Computed values

Compound & System & Functional & Remark & Vertical level above valence band of amorphous InGaZnO4 (charge 0 to +1) [eV] & Relaxation energy after the vertical transition (charge 0 to +1) [eV] & Mass-weighted displacement ΔQ between the charge states (+1/0) [amu^½ Å] \\
\hline
H interstitial near the amorphous Al$_{2}$O$_{3}$/amorphous InGaZnO$_{4}$ interface & 0.1 Å inside a-Al$_{2}$O$_{3}$ from interface 2, coordinated by 1 O (q = +1) or 1 Ga (q = -1) & DFT-HSE06 & one site in one model; one charge is only metastable; the H stays a proton, with its electrons on the stack's own atoms; its depth differs with its charge; this method missed its lab check; includes rebonding & 1.90 & 3.35 & 13.2 \\
O vacancy in the vicinity of the a-InGaZnO$_{4}$/a-SiO$_{2}$ interface (model no. 2) & d = 0.5 Å from interface 1 into a-InGaZnO$_{4}$, first shell 1 In / 1 Si / 1 Zn & DFT-HSE06 & one site in one model; a metastable level; the glass itself may hold the carrier; includes a wider rearrangement of the stack; not converged with the cell's size; this method missed its lab check; includes rebonding & 1.09 & 1.42 & 7.5 \\